Computed values

r2SCAN-D4//PBE0-D3(BJ) run on gas-phase reaction GaMe2(Me-amd) → GaMe(Me-amd) + Me, Me-amd: N,N'-dimethylacetamidinato (remark: not checked against measurements) finished: bond dissociation enthalpy at 298 K = 298.7 kJ/mol
optB88-vdW//r2SCAN+rVV10 run on AlN(0001) with three NH2 and one NH3 per four surface Al atoms, reaction MoO2Br2 → MoO2Br2* (in which the surface's N-H bond parts), 1.00 nm² cell (remark: r2SCAN+rVV10 missed its lab check on barriers; the polar slab has an unscreened field) finished: transition-state energy (relative to the separated reactants) = 0.02 eV
harmonic transition-state theory on r2SCAN+rVV10//rev-vdW-DF2 run on conversion of surface-bound cyclo[CCHCH(O)CHCHCH] to cyclo[CCCH(O)CHCHCH] by O adatoms, with OH* as co-product, on Rh(211) (remark: the same calculation in rev-vdW-DF2 missed its lab check on barriers; the slab's lower magnetic state isn't used) finished: log10 of the forward rate constant in s⁻¹ (200 °C, per site at unit coverages) = -0.2, log10 of the forward rate constant in s⁻¹ (300 °C, per site at unit coverages) = 2.1, log10 of the forward rate constant in s⁻¹ (400 °C, per site at unit coverages) = 3.7, log10 of the backward rate constant in s⁻¹ (300 °C, per site at unit coverages) = -3.5
PBEsol (partly with r2SCAN force constants) + T-matrix and Boltzmann transport run on B3 aluminum phosphide, Al-site C, charge +1, no free-carrier scattering, 1e20 defects/cm³ (remark: the same calculation in r2SCAN missed its lab check on dopants that give free carriers; the defect's scattering is probably a little low) finished: lattice thermal conductivity at 300 K (free paths limited by boundaries to 20 nm) = 9.06 W/(m K), lattice thermal conductivity at 300 K (free paths limited by boundaries to 100 nm) = 18.2 W/(m K), lattice thermal conductivity at 300 K (free paths limited by boundaries to 1000 nm) = 34.6 W/(m K)
HSE06 on r2SCAN+rVV10 geometries run on a free-standing (001) film of 6 cation layers cut from polar orthorhombic (Pca21) Hf0.5Zr0.5O2, polar axis c, Hf and Zr in alternate planes, with 1 HF taken up on each face per 26 Å² cell, faces named by its polarization as cut (remark: not checked against measurements; the film left that phase as it relaxed, and what it became depends on the search) finished: excess energy per surface area (mean of both faces, relative to the crystal and free HF at 0 K) = 0.347 J/m², energy relative to the bulk monoclinic (P21/c) phase and free HF at 0 K = 162.5 meV per cation
ωB97X-D3(BJ) run on an intermediate of the gas-phase ligand exchange MoOF4 + Al(CH3)2Cl → MoOClF3 + Al(CH3)2F, singlet, with both the old and the new bonds finished: entropy at 298 K and 1 bar relative to the separated reactants = -176.6 J/(mol K), total Hirshfeld charge on the first reactant's atoms = -0.02 e
a collision-limit estimate on r2SCAN-D4//PBE0-D3(BJ) run on gas-phase reaction Ge(iPr)4 → Ge(iPr)3 + iPr (remark: not checked against measurements) finished: log10 of an upper bound on the high-pressure rate constant in s⁻¹ (200 °C) = -7.4, log10 of an upper bound on the high-pressure rate constant in s⁻¹ (300 °C) = -2.4, log10 of an upper bound on the high-pressure rate constant in s⁻¹ (400 °C) = 1.1
LAK on r2SCAN geometries run on am-InGaZnO4, O atom (bonded to 2 Ga and 1 Zn; 2.80 Å from the defect) at an O vacancy holding two H (charge 0; as two H on metals; the missing O was bonded to 1 Ga and 3 Zn; nearest metals Zn at 1.7 Å, Zn at 1.9 Å, Zn at 2.5 Å, Ga at 3.1 Å and In at 3.4 Å) (remark: such values missed their lab check; a learned potential made the glass) finished: quadrupole coupling C_Q of ¹⁷O = 3.13 MHz